Task: estimate the DFT (r2SCAN) result for a free-standing 0.49 nm diameter [2-1-10] nanowire of Pd2Al3 (P-3m1) (5 atoms per repeat, as Al3Pd2) (remark: partly reconstructed from the ideal cut).
Answer: mean change in bond length on relaxing from the ideal cut -1.9 % and largest distance between nuclei across the wire 3.6 Å